DFT results

formula  system  method  remark  0 K dissociation energy [eV]
loss of NH2 from gas-phase TeBr(NH2)⁺ to form TeBr⁺  -  ωB97M-V//ωB97X-D3(BJ)  not checked against measurements  2.74
gas-phase reaction TaOCl2⁻ → TaOCl + Cl⁻  -  ωB97M-V//ωB97X-D3(BJ)  not checked against measurements; a ground state's spin is unsure; spin-contaminated; lacks the spin-orbit correction  3.63
gas-phase dissociation IrMeF3⁺ → IrF3⁺ + CH3  -  ωB97M-V//ωB97X-D3(BJ)  not checked against measurements; includes a large, rough spin-orbit shift; a ground state's spin is unsure  3.30
gas-phase reaction OsO4⁻ → OsO3 + O⁻  -  ωB97M-V//ωB97X-D3(BJ)  not checked against measurements; unsure, as CCSD(T) disagrees  5.06
the gas-phase dissociation CF3CHFCF3⁻ (much stretched) → CF3CHCF3⁻ + F  parent molecule: 1,1,1,2,3,3,3-heptafluoropropane  ωB97M-V//ωB97X-D3(BJ)  not checked against measurements  2.17
C2F3Br⁻(g) → CFBr(g) + CF2⁻(g)  parent molecule: bromotrifluoroethylene  ωB97M-V//ωB97X-D3(BJ)  not checked against measurements  3.98
the gas-phase dissociation TeF6⁺ → TeF5⁺ + F  -  ωB97M-V//ωB97X-D3(BJ)  not checked against measurements  0.40
the gas-phase dissociation BN⁺ → N⁺ + B  parent molecule: boron mononitride  ωB97M-V//ωB97X-D3(BJ)  not checked against measurements  7.97
the gas-phase dissociation AlCl(SH)⁻ → AlCl⁻ + SH  -  ωB97M-V//ωB97X-D3(BJ)  not checked against measurements  4.06
the gas-phase dissociation BMe2F⁺ → BMeF + CH3⁺  -  ωB97M-V//ωB97X-D3(BJ)  not checked against measurements  3.96
fragmentation pathway [TaF4Cl]⁺ → TaF3Cl + [F]⁺ (gas phase)  -  ωB97M-V//ωB97X-D3(BJ)  not checked against measurements  11.96
gas-phase dissociation HNEtMe⁺ → NEtMe⁺ (rearranged) + H  parent molecule: ethylmethylamine  ωB97M-V//ωB97X-D3(BJ)  not checked against measurements  1.05
unimolecular decomposition of isolated TeBr⁺ to Te and Br⁺  -  ωB97M-V//ωB97X-D3(BJ)  not checked against measurements  5.13
gas-phase dissociation GaMe2(tBu)⁻ → GaMe(tBu)⁻ + CH3  -  ωB97M-V//ωB97X-D3(BJ)  not checked against measurements; the ion is at best metastable  2.07
the gas-phase dissociation C2F3I⁺ → CFI⁺ + CF2  parent molecule: trifluoroiodoethylene  ωB97M-V//ωB97X-D3(BJ)  not checked against measurements  3.83
gas-phase dissociation Sn(tBu)(NMe2)2⁻ → Sn(NMe2)2⁻ + tBu  -  ωB97M-V//ωB97X-D3(BJ)  not checked against measurements  2.17
gas-phase dissociation Ru(MeCp)H⁺ → RuH⁺ + MeCp  -  ωB97M-V//ωB97X-D3(BJ)  not checked against measurements; a ground state's spin is unsure  5.01
the gas-phase dissociation FeF2(CO)3⁻ → FeF2(CO)2⁻ + CO  -  ωB97M-V//ωB97X-D3(BJ)  not checked against measurements; far from the other functionals; a ground state's spin is unsure; spin-contaminated  0.14
the gas-phase dissociation InMe2(OH)⁺ → InMe2 + OH⁺  -  ωB97M-V//ωB97X-D3(BJ)  not checked against measurements  8.30
fragmentation pathway [TaF(NH2)]⁺ → Ta(NH2) + [F]⁺ (gas phase)  -  ωB97M-V//ωB97X-D3(BJ)  not checked against measurements; a ground state's spin is unsure  16.65
gas-phase dissociation Al(vinyl)2⁺ → Al(vinyl) + C2H3⁺  -  ωB97M-V//ωB97X-D3(BJ)  not checked against measurements  4.44
the gas-phase dissociation SnMe(OH)⁻ → Sn(OH) + CH3⁻  -  ωB97M-V//ωB97X-D3(BJ)  not checked against measurements  3.00
the gas-phase dissociation Te(iPr)⁻ → Te + iPr⁻  -  ωB97M-V//ωB97X-D3(BJ)  not checked against measurements  4.07
the gas-phase dissociation Hguan⁺ → guan⁺ (rearranged) + H  parent molecule: N,N'-diisopropyl-N'',N''-dimethylguanidine, guan: the neutral radical of the N,N'-diisopropyl-2-dimethylamidoguanidinato ligand  ωB97M-V//ωB97X-D3(BJ)  not checked against measurements  2.42